First-principles data

Q: What does r2SCAN with half a core hole give for an O atom (neighbours In at 2.06 Å (which has 5 O), In at 2.13 Å (6 O), In at 2.15 Å (5 O); 2.97 Å from the defect) at an O vacancy (charge +2; the missing O was bonded to 1 In and 2 Ga; nearest metals In at 2.1 Å, Ga at 2.6 Å, Ga at 2.7 Å, Zn at 3.2 Å and In at 3.3 Å) in amorphous 2:1:1 indium-gallium-zinc oxide (broadening width 1 eV, energies corrected to reproduce the experimental peak in ZnO) (remark: not checked against measurements; a learned potential made the glass)?
A: The peak cross-section of the O K-edge absorption (1st of 3 peaks) is 0.91 Mb, the peak cross-section of the O K-edge absorption (2nd of 3 peaks) is 1.18 Mb and the peak cross-section of the O K-edge absorption (3rd of 3 peaks) is 0.47 Mb.

Task: estimate the r2SCAN with half a core hole result for an O atom (neighbours Ga at 1.84 Å (which has 4 O), Ga at 1.88 Å (4 O), In at 2.25 Å (4 O)) in low-density a-InGaZnO4 (ρ = 4.75 g/cm³) (quenched, defect-free, sample ID 3, 1 eV broadening applied, energy calibrant: measured ZnO peak) (remark: not checked against measurements; a learned potential made the glass).
Answer: peak cross-section of the O K-edge absorption (1st of 2 peaks) 1.30 Mb and peak cross-section of the O K-edge absorption (2nd of 2 peaks) 1.26 Mb

Q: What does r2SCAN with half a core hole give for an O atom (neighbours Zn at 1.93 Å (which has 4 O), In at 2.05 Å (5 O), In at 2.08 Å (6 O)) in amorphous 10:1:1 indium-gallium-zinc oxide (quenched, defect-free, sample ID 1, 1 eV broadening applied, energy calibrant: measured ZnO peak) (remark: not checked against measurements; a learned potential made the glass)?
A: The peak cross-section of the O K-edge absorption (1st of 3 peaks) is 1.04 Mb, the peak cross-section of the O K-edge absorption (2nd of 3 peaks) is 0.77 Mb and the peak cross-section of the O K-edge absorption (3rd of 3 peaks) is 0.94 Mb.

Q: What does r2SCAN with a full core hole give for the mean spectrum of 8 random O atoms in amorphous 5:1:6 indium-gallium-zinc oxide (quenched, defect-free, sample ID 1, 1 eV broadening applied, energy calibrant: measured ZnO peak) (remark: not checked against measurements; a learned potential made the glass)?
A: The peak cross-section of the O K-edge absorption (1st of 2 peaks) is 0.98 Mb and the peak cross-section of the O K-edge absorption (2nd of 2 peaks) is 0.84 Mb.

Task: estimate the r2SCAN with half a core hole result for an O atom (neighbours Zn at 1.92 Å (which has 4 O), In at 2.09 Å (6 O), In at 2.15 Å (5 O)) in amorphous In-Zn oxide (In:Zn = 1:3) (defect-free, quenched sample 1, 1 eV broadening, energy scale calibrated to ZnO's measured peak) (remark: not checked against measurements; a learned potential made the glass).
Answer: peak cross-section of the O K-edge absorption (1st of 3 peaks) 0.87 Mb, peak cross-section of the O K-edge absorption (2nd of 3 peaks) 0.81 Mb and peak cross-section of the O K-edge absorption (3rd of 3 peaks) 1.04 Mb

Task: estimate the r2SCAN with half a core hole result for the mean spectrum of 32 random O atoms in amorphous In-Ga-Zn oxide (In:Ga:Zn = 4:1:1) (defect-free, 1 eV broadening, energy scale calibrated to ZnO's measured peak) (remark: not checked against measurements; a learned potential made the glass).
Answer: peak cross-section of the O K-edge absorption (1st of 2 peaks) 0.92 Mb and peak cross-section of the O K-edge absorption (2nd of 2 peaks) 0.94 Mb

Q: What does r2SCAN with a full core hole give for an O atom (neighbours Ga at 1.82 Å (which has 4 O), Zn at 1.94 Å (4 O), Zn at 2.08 Å (5 O)) in amorphous In-Ga-Zn oxide (In:Ga:Zn = 1:1:4) (defect-free, quenched sample 1, 1 eV broadening, energy scale calibrated to ZnO's measured peak) (remark: not checked against measurements; a learned potential made the glass)?
A: The peak cross-section of the O K-edge absorption (1st of 2 peaks) is 1.30 Mb and the peak cross-section of the O K-edge absorption (2nd of 2 peaks) is 0.46 Mb.

Q: What does r2SCAN with half a core hole give for an O atom (neighbours Ga at 1.86 Å (which has 4 O), Zn at 2.09 Å (3 O), In at 2.12 Å (6 O), Zn at 2.13 Å (4 O); 3.5 Å from the defect) at an O vacancy (charge 0; the missing O was bonded to 3 In and 1 Zn; nearest metals In at 1.8 Å, Zn at 1.8 Å, In at 2.2 Å, In at 2.9 Å and Zn at 3.7 Å) in amorphous 1:1:2 indium-gallium-zinc oxide (broadening width 1 eV, energies corrected to reproduce the experimental peak in ZnO) (remark: not checked against measurements; a learned potential made the glass)?
A: The peak cross-section of the O K-edge absorption (1st of 2 peaks) is 1.10 Mb and the peak cross-section of the O K-edge absorption (2nd of 2 peaks) is 1.00 Mb.

Q: What does r2SCAN with half a core hole give for an O atom (neighbours Ga at 1.91 Å (which has 4 O), Zn at 2.00 Å (4 O), Zn at 2.07 Å (4 O), In at 2.27 Å (5 O)) in amorphous In-Ga-Zn oxide (In:Ga:Zn = 3:1:2) (defect-free, quenched sample 3, rearranged to a lower form, 1 eV broadening, energy scale calibrated to ZnO's measured peak) (remark: not checked against measurements; a learned potential made the glass)?
A: The peak cross-section of the O K-edge absorption (1st of 2 peaks) is 1.12 Mb and the peak cross-section of the O K-edge absorption (2nd of 2 peaks) is 1.29 Mb.

Task: estimate the LAK with a full core hole on r2SCAN geometries result for an O atom (neighbours Ga at 1.80 Å (which has 4 O), Zn at 1.91 Å (4 O), Zn at 1.94 Å (4 O); 3.54 Å from the defect) at an O vacancy (charge +2; the missing O was bonded to 1 In and 3 Zn; nearest metals Zn at 1.8 Å, Zn at 2.7 Å, In at 3.1 Å, Zn at 3.5 Å and Ga at 3.6 Å) in amorphous 2:1:2 indium-gallium-zinc oxide (broadening width 1 eV, energies corrected to reproduce the experimental peak in ZnO) (remark: not checked against measurements; a learned potential made the glass; includes a lasting rearrangement of the glass).
Answer: peak cross-section of the O K-edge absorption (1st of 3 peaks) 1.00 Mb, peak cross-section of the O K-edge absorption (2nd of 3 peaks) 0.97 Mb and peak cross-section of the O K-edge absorption (3rd of 3 peaks) 0.60 Mb

Task: estimate the r2SCAN with a full core hole result for an O atom (neighbours Ga at 1.88 Å (which has 5 O), Zn at 1.91 Å (4 O), Ga at 2.00 Å (5 O), In at 2.19 Å (6 O)) in amorphous 1:3:2 indium-gallium-zinc oxide (quenched, defect-free, sample ID 3, 1 eV broadening applied, energy calibrant: measured ZnO peak) (remark: not checked against measurements; a learned potential made the glass).
Answer: peak cross-section of the O K-edge absorption (1st of 2 peaks) 1.19 Mb and peak cross-section of the O K-edge absorption (2nd of 2 peaks) 0.82 Mb

Task: estimate the r2SCAN with half a core hole result for an O atom (neighbours In at 2.08 Å (which has 5 O), In at 2.08 Å (5 O), In at 2.13 Å (6 O)) in amorphous In-Ga oxide (In:Ga = 3:1) (defect-free, quenched sample 2, 1 eV broadening, energy scale calibrated to ZnO's measured peak) (remark: not checked against measurements; a learned potential made the glass).
Answer: peak cross-section of the O K-edge absorption (1st of 3 peaks) 1.16 Mb, peak cross-section of the O K-edge absorption (2nd of 3 peaks) 0.76 Mb and peak cross-section of the O K-edge absorption (3rd of 3 peaks) 0.56 Mb